amorphous SiO2 with 4.1 OH/nm², reaction O-[C4H12NSi]* + MoOCl4 → O-MoCl4(O[C4H12NSi])* at a full inhibitor layer of bis(dimethylamino)dimethylsilane (bound by SiMe2(NMe2)2 + H* → SiC4H12N* + C2H7N; 2.1 per nm²), less one molecule per cell,, 1.45 nm² cell by r2SCAN+rVV10 (remark: one patch of a glass that a learned potential made; the reference layer relaxed to a lower form; the slab has a lower form) => shorter reacting Si-O distance at the transition state 1.85 angstrom, longer of the two reacting Si-O distances at the TS 2.03 angstrom, r‡(Mo–O) for the reacting atoms 2.37 angstrom
amorphous Al2O3 with 7.2 OH per nm², reaction O-[C3H9Si]* + MoOCl4 → O-MoCl4(O[C3H9Si])* at a full inhibitor layer of (dimethylamino)trimethylsilane (bound by SiMe3(NMe2) + H* → SiC3H9* + C2H7N; 2.7 per nm²), 1.11 nm² cell by r2SCAN+rVV10 (remark: an unconfirmed saddle; one patch of a glass that a learned potential made; the slab has a lower form) => shorter reacting Si-O distance at the transition state 1.93 angstrom, longer of the two reacting Si-O distances at the TS 2.20 angstrom, r‡(Mo–O) for the reacting atoms 1.96 angstrom